Relaxed structures from a DFT study of In on Zn's site at the Se core of the 30° Shockley partial in ZnSe (F-43m)

They can include metastable forms and reference structures, such as a clean host or a free molecule. Learned potentials proposed many of the starting structures, and made any amorphous part.

The defect in the dipole's cell (InSe288Zn287, charge +2, net moment 1 μB), relaxed in r2SCAN:
576
Lattice="21.4935 -19.6491 0.9503 20.2659 19.6491 -1.1305 0 0 16.0278" pbc="T T T"
Se 11.008 9.381 -0.545
Zn 27.235 10.24 -0.513
Se 27.235 12.675 -0.471
Se 15.687 6.111 -0.386
Zn 24.953 6.967 -0.408
Se 17.988 9.384 -0.377
Se 24.934 9.408 -0.423
Zn 13.334 10.186 -0.441
Zn 20.302 10.206 -0.371
Se 13.359 12.658 -0.435
Zn 15.69 13.461 -0.359
Zn 22.629 13.491 -0.374
Zn 22.72 3.684 -0.269
Se 22.66 6.129 -0.348
Zn 18.004 6.927 -0.348
Se 20.316 12.662 -0.346
Se 22.673 15.946 -0.296
Zn 18.078 16.757 -0.257
Se 25.242 -0.424 -0.074
Zn 20.605 0.406 -0.091
Zn 27.488 0.463 -0.096
Se 16.165 -3.695 0.142
Zn 18.458 -2.869 0.075
Zn 25.427 -2.881 0.115
Se 30.206 -3.626 0.228
Se 13.924 -6.977 0.343
Zn 30.188 -6.127 0.32
Zn 11.556 -2.89 0.28
Zn 9.294 -6.206 0.547
Se 9.293 -3.778 0.62
Zn 32.558 -2.915 0.576
Se 37.238 -3.723 0.668
Zn 4.721 -2.867 0.783
Se 39.701 -0.431 0.823
Se 32.773 -0.42 0.863
Zn 37.419 0.412 0.866
Se 4.86 -0.409 0.961
Zn 2.561 0.431 1.004
Zn 9.55 0.35 0.984
Se 37.586 2.859 1.064
Zn 5.109 3.689 1.205
Zn 33.083 3.79 1.208
Se 9.824 2.79 1.341
Se 33.066 6.206 1.278
Zn 30.744 0.667 1.406
Zn 7.514 6.912 1.391
Se 30.754 3.032 1.456
Se 12.167 6.066 1.524
Zn 28.409 7.02 1.464
Se 28.406 9.446 1.479
Zn 26.086 13.49 1.549
Zn 12.187 3.586 1.561
Se 26.128 6.155 1.592
Zn 14.491 6.897 1.605
Se 14.496 9.366 1.57
Se 21.464 9.392 1.63
Zn 16.818 10.185 1.624
Zn 23.771 10.221 1.588
Se 16.843 12.648 1.644
Se 23.776 12.669 1.619
Se 16.939 2.846 1.714
Se 23.893 2.855 1.743
Zn 19.246 3.666 1.74
Zn 26.157 3.72 1.663
Se 19.179 6.117 1.662
Zn 21.486 6.942 1.653
Zn 19.164 13.472 1.664
Se 19.218 15.931 1.738
Zn 21.538 16.771 1.722
Se 14.825 -0.435 1.924
Se 21.777 -0.421 1.926
Se 28.707 -0.409 1.932
Zn 17.118 0.399 1.896
Zn 24.06 0.412 1.911
Se 24.259 -16.768 2.115
Zn 19.641 -15.946 2.14
Se 19.63 -3.686 2.086
Se 26.64 -3.673 2.14
Zn 14.974 -2.883 2.13
Zn 21.931 -2.872 2.075
Se 19.703 -13.497 2.211
Se 26.662 -13.503 2.226
Zn 22.022 -12.669 2.191
Se 22.043 -10.215 2.207
Zn 17.417 -9.396 2.249
Zn 24.362 -9.403 2.223
Se 17.387 -6.952 2.225
Se 24.356 -6.942 2.184
Zn 19.694 -6.136 2.173
Zn 26.675 -6.146 2.23
Zn 28.963 -2.895 2.188
Zn 15.123 -12.65 2.298
Se 29.02 -10.258 2.309
Se 15.106 -10.217 2.335
Se 31.356 -6.952 2.344
Zn 12.747 -6.152 2.342
Se 12.692 -3.717 2.292
Zn 31.339 -9.437 2.395
Zn 10.46 -9.41 2.491
Se 10.445 -6.98 2.545
Zn 33.692 -6.18 2.514
Se 33.739 -3.701 2.582
Zn 8.162 -2.928 2.635
Zn 36.092 -2.905 2.674
Se 5.843 -3.714 2.763
Se 8.334 -0.524 2.847
Zn 40.863 0.419 2.836
Se 36.242 -0.439 2.855
Zn 33.996 0.458 2.888
Se 1.393 -0.418 2.979
Zn 6.063 0.418 2.983
Zn 36.478 3.71 3.08
Se 6.291 2.856 3.206
Se 34.153 2.884 3.19
Zn 31.91 7.017 3.299
Zn 8.68 3.542 3.381
Se 8.68 6.045 3.396
Zn 29.553 3.822 3.475
Se 29.589 6.231 3.455
Zn 10.995 6.897 3.512
Se 11.007 9.376 3.462
Zn 27.233 10.239 3.495
Se 27.227 12.673 3.541
Se 13.404 2.82 3.614
Se 15.681 6.102 3.62
Zn 24.951 6.966 3.599
Se 17.987 9.379 3.63
Se 24.932 9.407 3.585
Zn 13.333 10.184 3.565
Zn 20.301 10.204 3.636
Se 13.359 12.657 3.572
Zn 15.69 13.461 3.648
Zn 22.631 13.49 3.634
Se 27.332 2.888 3.671
Zn 15.728 3.643 3.693
Zn 22.718 3.682 3.737
Se 22.658 6.127 3.659
Zn 17.999 6.921 3.658
Se 20.317 12.66 3.661
Se 22.677 15.944 3.71
Zn 18.079 16.758 3.749
Se 20.427 2.85 3.756
Se 11.321 -0.538 3.945
Se 18.297 -0.422 3.91
Se 25.244 -0.424 3.931
Zn 13.599 0.377 3.877
Zn 20.59 0.404 3.908
Zn 27.489 0.463 3.91
Se 20.776 -16.778 4.134
Zn 23.103 -15.943 4.121
Se 16.15 -3.691 4.136
Se 23.12 -3.683 4.091
Zn 18.447 -2.871 4.075
Zn 25.429 -2.881 4.122
Se 23.173 -13.489 4.19
Zn 18.565 -12.669 4.222
Zn 25.499 -12.674 4.22
Se 18.57 -10.221 4.245
Se 25.529 -10.213 4.23
Zn 20.884 -9.402 4.211
Se 20.865 -6.949 4.178
Se 27.866 -6.939 4.247
Zn 16.216 -6.137 4.227
Zn 23.176 -6.141 4.179
Se 30.207 -3.625 4.235
Se 16.249 -13.499 4.287
Zn 13.943 -9.401 4.344
Zn 27.857 -9.415 4.294
Se 13.914 -6.964 4.336
Zn 30.189 -6.126 4.327
Zn 11.525 -2.917 4.326
Se 11.627 -10.206 4.479
Zn 9.274 -6.18 4.567
Zn 32.558 -2.915 4.583
Se 9.247 -3.753 4.653
Se 37.238 -3.723 4.674
Zn 4.726 -2.869 4.791
Se 39.702 -0.43 4.827
Se 4.846 -0.411 4.93
Se 32.772 -0.421 4.869
Zn 37.419 0.411 4.872
Zn 2.559 0.434 4.981
Se 37.587 2.859 5.071
Zn 5.106 3.697 5.197
Zn 33.083 3.789 5.214
Se 33.066 6.205 5.284
Zn 30.743 0.667 5.412
Se 9.898 2.781 5.442
Zn 7.508 6.928 5.364
Se 30.754 3.032 5.462
Se 12.186 6.101 5.535
Zn 28.409 7.022 5.472
Se 28.406 9.448 5.487
Zn 12.207 3.635 5.592
Se 26.128 6.156 5.598
Zn 14.508 6.915 5.614
Se 14.503 9.379 5.577
Se 21.465 9.393 5.637
Zn 16.824 10.192 5.63
Zn 23.771 10.224 5.596
Se 23.777 12.671 5.629
Zn 26.085 13.5 5.559
Se 16.934 2.847 5.717
Se 23.893 2.856 5.748
Zn 19.243 3.666 5.745
Zn 26.157 3.721 5.67
Se 19.179 6.118 5.669
Zn 21.485 6.943 5.66
Se 16.846 12.654 5.651
Zn 19.167 13.477 5.669
Se 19.221 15.935 5.743
Zn 21.542 16.778 5.726
Se 14.804 -0.428 5.909
Se 21.775 -0.422 5.922
Se 28.706 -0.409 5.939
Zn 10.26 0.338 5.893
Zn 17.106 0.399 5.884
Zn 24.058 0.413 5.914
Se 24.257 -16.765 6.117
Zn 19.642 -15.946 6.146
Se 19.627 -3.685 6.084
Se 26.64 -3.673 6.147
Zn 14.977 -2.872 6.13
Zn 21.929 -2.872 6.078
Se 19.704 -13.497 6.217
Se 26.659 -13.494 6.22
Zn 22.023 -12.67 6.197
Se 22.044 -10.215 6.214
Zn 24.362 -9.404 6.228
Se 17.388 -6.953 6.224
Se 24.356 -6.942 6.191
Zn 19.694 -6.136 6.176
Zn 26.675 -6.146 6.237
Zn 28.963 -2.895 6.195
Zn 15.124 -12.652 6.301
Se 15.107 -10.219 6.331
Se 29.019 -10.246 6.305
Zn 17.418 -9.398 6.252
Zn 12.75 -6.168 6.35
Se 12.704 -3.733 6.302
Zn 31.341 -9.436 6.401
Se 31.357 -6.951 6.35
Zn 10.458 -9.405 6.498
Se 10.443 -6.974 6.55
Zn 33.693 -6.18 6.52
Se 33.739 -3.7 6.589
Zn 8.145 -2.865 6.695
Zn 36.092 -2.905 6.68
Se 5.841 -3.705 6.777
Zn 40.87 0.418 6.838
Se 36.24 -0.439 6.861
Zn 5.97 0.47 6.943
Zn 33.995 0.458 6.894
Se 1.401 -0.411 6.975
Se 8.199 -0.437 6.961
Zn 36.478 3.711 7.085
Se 6.271 2.901 7.205
Se 34.153 2.884 7.196
Zn 31.91 7.015 7.305
Zn 8.655 3.659 7.356
Se 8.665 6.123 7.39
Zn 29.553 3.822 7.482
Se 29.589 6.23 7.461
Zn 11.001 6.908 7.523
Se 11.01 9.386 7.472
Zn 27.238 10.252 7.502
Se 27.239 12.688 7.548
Se 13.446 2.841 7.627
Se 15.692 6.118 7.631
Zn 24.954 6.971 7.606
Se 17.991 9.387 7.637
Se 24.938 9.413 7.592
Zn 13.336 10.188 7.573
Zn 20.305 10.21 7.643
Se 13.36 12.66 7.579
Zn 22.631 13.497 7.641
Se 27.332 2.888 7.678
Zn 15.759 3.665 7.709
Zn 22.721 3.685 7.743
Se 22.661 6.131 7.665
Zn 18.008 6.932 7.668
Se 20.318 12.664 7.669
Zn 15.691 13.463 7.654
Se 22.674 15.95 7.718
Se 20.43 2.853 7.76
Zn 18.078 16.759 7.753
Se 18.306 -0.42 7.896
Se 25.241 -0.424 7.936
Zn 13.716 0.411 7.946
Zn 20.598 0.406 7.904
Zn 27.487 0.463 7.916
Se 11.466 -0.458 7.969
Se 20.775 -16.778 8.14
Zn 23.101 -15.942 8.124
Se 16.159 -3.695 8.128
Se 23.117 -3.681 8.096
Zn 18.453 -2.868 8.076
Zn 25.427 -2.88 8.127
Se 23.174 -13.487 8.195
Zn 18.564 -12.668 8.228
Zn 25.501 -12.674 8.222
Se 25.53 -10.212 8.236
Zn 20.883 -9.4 8.217
Se 20.863 -6.947 8.184
Zn 16.222 -6.141 8.227
Zn 23.175 -6.139 8.185
Se 30.207 -3.624 8.242
Se 16.248 -13.496 8.293
Se 18.569 -10.22 8.251
Zn 13.948 -9.419 8.346
Zn 27.858 -9.416 8.298
Se 13.927 -6.986 8.331
Se 27.866 -6.938 8.254
Zn 30.189 -6.125 8.333
Zn 11.549 -2.879 8.307
Se 11.627 -10.208 8.483
Zn 9.288 -6.159 8.573
Zn 32.559 -2.914 8.59
Se 9.277 -3.725 8.664
Se 37.237 -3.721 8.68
Zn 4.72 -2.852 8.795
Se 39.7 -0.428 8.829
Se 4.828 -0.396 8.938
Se 32.774 -0.42 8.878
Zn 37.418 0.413 8.877
Zn 2.546 0.435 8.996
Zn 9.424 0.336 9.077
Se 37.585 2.86 9.077
Zn 5.089 3.707 9.199
Zn 33.084 3.788 9.221
Se 33.068 6.204 9.289
Zn 30.743 0.666 9.419
Se 9.811 2.792 9.368
Zn 7.498 6.944 9.381
Se 30.754 3.031 9.469
Se 12.167 6.055 9.541
Zn 28.41 7.023 9.478
Se 28.407 9.449 9.492
Zn 12.182 3.566 9.585
Se 26.129 6.157 9.605
Zn 14.489 6.896 9.621
Se 14.495 9.365 9.584
Se 21.469 9.398 9.644
Zn 16.817 10.185 9.637
Zn 23.775 10.228 9.602
Se 23.78 12.675 9.634
Zn 26.087 13.507 9.563
Se 16.957 2.851 9.727
Zn 26.158 3.722 9.676
Se 19.187 6.125 9.677
Zn 21.492 6.948 9.668
Se 16.841 12.648 9.658
Zn 19.162 13.474 9.676
Zn 21.531 16.775 9.73
Se 23.894 2.857 9.755
Zn 19.258 3.675 9.755
Se 19.212 15.932 9.75
Se 14.906 -0.436 9.934
Se 21.774 -0.419 9.927
Se 28.705 -0.408 9.945
Zn 17.177 0.404 9.902
Zn 24.057 0.413 9.92
Se 24.245 -16.762 10.125
Se 19.626 -3.682 10.09
Zn 15.001 -2.886 10.133
Zn 21.929 -2.869 10.084
Zn 19.64 -15.945 10.15
Se 19.703 -13.495 10.224
Se 26.653 -13.486 10.233
Zn 22.022 -12.668 10.201
Se 22.043 -10.213 10.221
Zn 24.362 -9.401 10.234
Se 17.386 -6.951 10.231
Se 24.355 -6.94 10.197
Zn 19.693 -6.133 10.183
Zn 26.674 -6.144 10.243
Se 26.638 -3.672 10.153
Zn 28.962 -2.894 10.201
Zn 15.125 -12.653 10.31
Se 15.108 -10.22 10.342
Se 29.016 -10.234 10.318
Zn 17.418 -9.396 10.259
Zn 12.767 -6.191 10.341
Se 12.735 -3.766 10.27
Zn 31.341 -9.43 10.408
Se 31.357 -6.946 10.358
Zn 10.459 -9.405 10.502
Zn 33.694 -6.177 10.528
Se 10.451 -6.975 10.552
Se 33.74 -3.698 10.596
Zn 8.155 -2.867 10.697
Zn 36.094 -2.903 10.688
Se 5.846 -3.698 10.779
Zn 40.853 0.42 10.845
Se 36.245 -0.437 10.87
Zn 33.998 0.459 10.903
Se 1.379 -0.413 10.981
Se 8.226 -0.442 11.02
Zn 5.978 0.426 10.958
Zn 36.479 3.712 11.094
Se 6.241 2.876 11.211
Se 34.154 2.885 11.204
Zn 8.598 3.631 11.308
Zn 31.911 7.012 11.31
Se 8.66 6.101 11.396
Zn 29.553 3.821 11.488
Se 29.589 6.23 11.467
Zn 10.997 6.902 11.516
Se 11.007 9.38 11.475
Zn 27.239 10.249 11.508
Se 13.437 2.798 11.628
Se 15.686 6.106 11.634
Zn 24.957 6.972 11.613
Se 17.987 9.382 11.644
Se 24.938 9.413 11.598
Zn 13.333 10.186 11.578
Zn 20.302 10.206 11.648
Se 13.359 12.658 11.586
Se 27.24 12.685 11.551
Zn 22.626 13.491 11.645
Se 11.602 -0.641 11.695
Se 27.331 2.888 11.685
Zn 15.748 3.649 11.706
Se 22.664 6.133 11.673
Zn 18.003 6.926 11.672
Se 20.314 12.661 11.674
Zn 15.69 13.462 11.661
Se 22.663 15.945 11.722
Se 20.438 2.855 11.771
Zn 22.726 3.687 11.752
Zn 18.078 16.759 11.763
Se 18.329 -0.418 11.929
Se 25.239 -0.423 11.943
Zn 20.614 0.408 11.923
Zn 27.486 0.463 11.923
Zn 13.762 0.361 11.958
Se 20.768 -16.776 12.148
Zn 23.092 -15.937 12.13
Se 16.166 -3.695 12.146
Se 23.116 -3.681 12.104
Zn 18.459 -2.867 12.089
Zn 25.426 -2.881 12.135
Se 23.169 -13.484 12.204
Zn 18.566 -12.667 12.236
Zn 25.494 -12.666 12.231
Se 25.527 -10.206 12.245
Zn 20.883 -9.4 12.225
Se 20.861 -6.946 12.192
Zn 16.223 -6.141 12.239
Zn 23.174 -6.139 12.193
Se 30.207 -3.622 12.249
Se 16.249 -13.496 12.302
Se 18.569 -10.218 12.26
Zn 27.854 -9.407 12.309
Se 13.926 -6.98 12.346
Se 27.865 -6.933 12.262
Zn 30.189 -6.123 12.341
Zn 11.629 -2.969 12.332
Zn 13.949 -9.414 12.356
Se 11.63 -10.211 12.485
Zn 9.291 -6.17 12.577
Zn 32.559 -2.914 12.597
Se 9.302 -3.734 12.661
Se 37.238 -3.722 12.689
Zn 4.707 -2.866 12.793
Se 39.706 -0.428 12.847
Se 4.788 -0.406 12.936
Se 32.773 -0.419 12.884
Zn 37.422 0.412 12.889
Zn 2.513 0.438 12.996
Se 37.586 2.86 13.086
Zn 5.079 3.712 13.205
Zn 33.083 3.789 13.229
In 9.872 0.246 13.31
Se 33.067 6.205 13.297
Zn 30.742 0.666 13.426
Se 9.854 2.889 13.38
Zn 7.494 6.941 13.384
Se 30.754 3.031 13.476
Se 12.178 6.089 13.543
Zn 28.41 7.02 13.484
Se 28.407 9.446 13.498
Zn 12.258 3.623 13.592
Se 26.129 6.156 13.612
Zn 14.505 6.91 13.625
Se 14.5 9.375 13.59
Zn 16.822 10.19 13.644
Zn 23.77 10.22 13.608
Se 23.771 12.667 13.64
Zn 26.079 13.483 13.568
Se 16.951 2.85 13.732
Zn 26.159 3.721 13.684
Se 19.182 6.122 13.683
Zn 21.488 6.944 13.674
Se 21.464 9.393 13.65
Se 16.844 12.652 13.665
Zn 19.165 13.476 13.683
Zn 21.537 16.777 13.741
Se 23.895 2.856 13.764
Zn 19.254 3.672 13.759
Se 19.218 15.934 13.759
Se 21.779 -0.419 13.946
Zn 17.172 0.406 13.924
Zn 24.061 0.413 13.932
Se 14.901 -0.439 13.974
Se 28.705 -0.409 13.952
Se 24.237 -16.761 14.132
Se 19.628 -3.683 14.105
Zn 21.93 -2.87 14.095
Zn 19.641 -15.945 14.162
Se 19.703 -13.495 14.233
Se 26.649 -13.485 14.238
Zn 22.023 -12.669 14.214
Se 22.043 -10.214 14.23
Zn 24.362 -9.403 14.246
Se 17.385 -6.95 14.244
Se 24.355 -6.942 14.206
Zn 19.693 -6.134 14.193
Se 26.638 -3.673 14.161
Zn 15.013 -2.885 14.153
Zn 28.961 -2.894 14.209
Zn 15.124 -12.65 14.318
Se 29.016 -10.238 14.322
Zn 17.417 -9.396 14.268
Zn 26.674 -6.146 14.254
Se 12.749 -3.766 14.33
Se 15.105 -10.216 14.354
Zn 31.341 -9.434 14.414
Se 31.357 -6.95 14.364
Zn 12.771 -6.194 14.367
Zn 10.462 -9.418 14.505
Zn 33.693 -6.179 14.535
Se 10.457 -6.989 14.551
Se 33.739 -3.7 14.603
Zn 8.134 -2.961 14.692
Zn 36.093 -2.905 14.696
Se 5.819 -3.721 14.78
Se 36.242 -0.438 14.877
Zn 40.869 0.417 14.864
Zn 5.88 0.468 14.942
Zn 33.996 0.459 14.909
Se 8.099 -0.504 15.028
Se 1.404 -0.412 15.011
Zn 36.478 3.712 15.102
Se 6.252 2.886 15.208
Se 34.153 2.885 15.211
Zn 31.91 7.014 15.32
Zn 8.619 3.651 15.392
Se 8.661 6.112 15.4
Zn 29.554 3.821 15.496
Se 29.589 6.23 15.475
Zn 11 6.904 15.533
Se 13.438 2.823 15.637
Se 27.332 2.887 15.693
Zn 15.754 3.655 15.715
Se 11.436 -0.514 15.789
Se 20.431 2.852 15.778
Se 18.317 -0.421 15.95
Zn 13.667 0.38 15.928
Zn 23.1 -15.942 16.146
Se 23.118 -3.681 16.113
Se 20.774 -16.779 16.158
Se 23.174 -13.488 16.215
Zn 18.564 -12.667 16.244
Zn 25.502 -12.677 16.249
Zn 20.882 -9.4 16.233
Se 20.862 -6.947 16.2
Zn 23.174 -6.139 16.201
Se 16.247 -13.496 16.31
Se 18.568 -10.219 16.267
Se 25.53 -10.215 16.255
Zn 27.859 -9.422 16.322
Se 27.866 -6.943 16.271
Zn 16.222 -6.14 16.252
Zn 13.946 -9.411 16.37
Se 11.627 -10.209 16.498
